| Formula | Space group | Case | Functional | Remark | Surface formation energy [J/m²] |
|---|---|---|---|---|---|
| AlCu | P2_1/m | (0 1 0) face, 6.0 Å film | EAM (force field) | - | 1.3 |
| AgCdInS3 | Cm | (0 1 0) face, 4.1 Å film | DFT (PBEsol) | - | 0.3 |
| Ti2Pd2GaBi | I-42d | (1 1 0) face, 8.6 Å film | optB88-vdW | doubtful: it includes the strain energy of another functional's geometry | 1.5 |
| Zr2AlSi2 | Immm | (1 0 0) face, 3.9 Å film | r²SCAN+SOC | doubtful: it includes the strain energy of another functional's geometry | 1.8 |